First-principles data

We ran HSE06 hybrid DFT on a two-dimensional structure of As5P (+1.5% biaxial strain in its plane) (remark: doubtful: the k-points may have missed a band edge, or a crossing of bands) and found that its IP is 4.54 eV.